Simulation summary

DFT-LDA run on rhombohedral Sc2Te3 (space group R-3m), neutral missing Te atom (3-fold site), 35-atom supercell finished: highest spin moment of any atom = 0.017 μ_B